Computed values

Compound  Symmetry  Case  Functional  Remark  Result
wurtzite Al0.67Sc0.33N with Zn on 8.33% of the cation sites and Si on 8.33% of the cation sites  -  stress-free, one quasi-random Al24Sc16Si4Zn4N48 cell  r2SCAN+rVV10  -  volume per cation site 23.03 Å^3; c/a axial ratio 1.542; mean wurtzite internal parameter u 0.3929
reaction La(OH)3(g) + e⁻ → La(OH)2⁺(g) + OH⁻(g) + e⁻  -  -  ωB97M-V//ωB97X-D3(BJ)  not checked against measurements  minimum energy thermochemically required for the reaction at 0 K 8.42 eV
silicon (100)-(2×1) surface, dimer dangling bonds each saturated by one H  -  reaction Si-H* + Ir(acac)3 → Si-Ir(acac)2* + Hacac (ligand exchange on a hydrogen-ended surface), surface cell area 1.18 nm²  HSE06-D3(BJ)//r2SCAN+rVV10  not checked against measurements; crowded by its periodic images  forward reaction barrier from the adsorbed state 1.92 eV; ΔE‡_rev (adsorbed products) 1.53 eV; max(Ej − Ei) over all states i and later states j of the reaction path, including the desorbed state 1.92 eV
gaseous Zr(NMe2)4(OH2)  -  -  PBE0-D3(BJ)  -  shortest Zr–N bond distance between the central atom and a ligand 2.058 Å; upper end of the range of central Zr to ligand N distances 2.101 Å; r(Zr-O) between the central atom and the ligand 2.587 Å; intrinsic atomic orbital (IAO) charge of the central Zr atom 1.42 e; net Bader charge on the Zr center 2.43 e
non-defect O atom near the interface of a-In2O3 with an a-HfO2 overlayer  -  6.5 Å into the amorphous In2O3 from interface 1, total charge +1, reaction: O-H → H on another O, sought towards the channel's middle  HISS + transition-state theory with a kT/h prefactor  one path at one site in one model; the reactants have a lower arrangement; not checked against measurements  log10(k_forward [s⁻¹]), ZPE included, at 125 °C 7.1; log10(k_forward [s⁻¹]), ZPE included, at 400 °C 9.7
low-density amorphous InGaZnO4 (5.24 g/cm³)  -  O atom (of those within 4 Å) whose 1s level changes most at an O vacancy holding one H (charge -1; with two electrons trapped on metals)  LAK on r2SCAN geometries  such values missed their lab check; a learned potential made the glass; some sites may ionize in a larger cell; some sites include a lasting rearrangement of the glass; most sites are probably less stable than at charge +1  average magnitude of C_Q = e²qQ/h for ¹⁷O across 24 sites 3.51 MHz; smallest absolute ¹⁷O quadrupole coupling constant C_Q among 24 sites 1.43 MHz; highest absolute value of C_Q(¹⁷O) across 24 sites 5.12 MHz; 1σ scatter of absolute ¹⁷O C_Q values over 24 sites 1.08 MHz; average magnitude of C_Q = e²qQ/h for ¹⁷O over the 3 sites with a bonding environment of 2 Ga and 1 Zn 4.30 MHz; average magnitude of C_Q = e²qQ/h for ¹⁷O over the 3 sites with a bonding environment of 2 In and 1 Ga 4.41 MHz
wurtzite Al0.75Sc0.25N with Mg on 18.8% of the cation sites and compensating vacancies on 6.25% of the N sites  -  unstressed, disorder represented by a single Al27Sc12Mg9N45 quasirandom cell  HSE06 hybrid DFT  this method missed its lab check  computed band gap (counting any defect levels) 2.2 eV
beta-Si3N4  -  O_i-V_Si pair, charge +3, spin 1/2, about C1 symmetry, nucleus: O with 2 N at 1.37 to 1.41 Å, part of the defect, 1.37 Å from the atom with the most spin  HSE06 hybrid DFT  -  isotropic hyperfine interaction with the oxygen-17 nucleus -0.07 MHz; anisotropic ¹⁷O hyperfine coupling constant b (A∥ = a + 2b) -12.6 MHz; electric quadrupole interaction constant eQV_zz/h of O-17 17.5 MHz; asymmetry parameter η 0.65; Voronoi spin population of the atom 0.053 electrons; local p-channel spin population (PAW-sphere projection) 0.038 electrons
hexagonal TaSi2  P6222, #180  migration of the sodium interstitial  PBEsol on r2SCAN geometries  not checked against measurements  migration energy along [001] 0.73 eV; Em (3D) 1.28 eV; highest saddle-point energy along the Na diffusion path relative to bulk Na 7.64 eV
SiO2 (amorphous, Si-CH3 coverage 4.1 nm⁻²)  -  surface C atom (bonded to 2 H, and to 2 O of the adsorbate; 0.7 Å below the adsorbate-free surface's top heavy atom) beside reacted O3 (split into CH3O (with CH3 from the slab, with no bond to the surface) and O2 (on C and Si)), 0.69 nm⁻² coverage  PBEsol ΔSCF on r2SCAN+rVV10 geometries  its lab check passed, but had no case like this; one small patch, and a learned potential made the glass; other products may be lower  C 1s binding energy (referenced to the vacuum level of the adsorbate-free surface, calibrated to one measured line) 292.71 eV
Ti in place of Hf at the 180° domain wall on (010) in polar orthorhombic (Pca21) Hf0.5Zr0.5O2  -  with the tetragonal pattern reversed and the polar layers in register, which is locally Pbca, cations ordered in planes that alternate along c, charge 0, defect at (0, 0, 0) of the non-polar parent's cell, one defect per 53 Å² of wall, wall moving with oxygen crossing the cation plane  PBEsol on r2SCAN+rVV10 geometries  not checked against measurements  barrier to the wall stepping through the defect in the more favorable direction 0.629 eV; barrier to the wall stepping through the defect in the less favourable direction 0.643 eV; overall energy barrier for the domain wall to pass the defect, easier direction 0.772 eV; overall energy barrier for the domain wall to pass the defect, harder direction 0.772 eV; clean-wall barrier for an equal wall area 0.729 eV
fluorinated α-Al2O3(0001), with 15.3 bridging F per nm²  -  Si atom (in SiH2; bonded to 2 H, and to F and Al of the surface) of reacted SiH2 (turned into FH2Si (with F from the slab, on Al)), coverage 0.73 per nm²  r2SCAN+rVV10  other products may be lower  d_Si-H 1.48 Å; adsorbate–surface Si–F bond length 1.61 Å; adsorbate–surface Si–Al bond length 2.60 Å; z coordinate relative to the highest non-hydrogen atom of the slab without adsorbate 1.4 Å
TiCl3⁻ + CF3 channel of dissociative attachment to Ti(CF3)Cl3 in the gas phase  -  -  r2SCAN-D4//ωB97X-D3(BJ)  not checked against measurements  minimum energy thermochemically required for the reaction at 0 K 0.27 eV
Ir self-diffusion along the Σ7 (321)[-111] symmetric tilt grain boundary in fcc Ir  -  -  r2SCAN meta-GGA  this method missed its lab check  activation energy for Ir vacancy migration along [-111] 0.64 eV; activation energy for Ir vacancy migration along [1-45] 1.27 eV; Ir SIA migration energy along [-111] 1.32 eV; Ir SIA migration energy along [1-45] 1.72 eV
Al(CH3)2F adsorbate on Mo(111)  -  -  r2SCAN+rVV10//rev-vdW-DF2  the same calculation in rev-vdW-DF2 missed its lab check  adsorption energy E_ads (negative = bound) -3.58 eV; formation energy w.r.t. Al(s) + CH4(g) + HF(g) + H2(g) -3.57 eV
bare Cu(111) surface  -  reaction C3H7Cl2Si* + H2 → C3H8Cl2Si + H* at a full inhibitor layer of trichloro(propyl)silane (bound by Si(nPr)Cl3 → SiC3H7Cl2* + Cl*; 2.0 per nm²), 1.48 nm² surface unit cell  RPBE//r2SCAN+rVV10  r2SCAN+rVV10 missed its lab check on layers' densities and losses  ΔETS (vs. separated reactants) 0.96 eV; highest energy barrier from a minimum lying on the path itself 0.31 eV; energy change of reaction from isolated reactants to adsorbed products -0.12 eV; ΔEr for non-interacting reactants going to non-interacting products -0.74 eV; desorption energy of the gaseous by-product -0.62 eV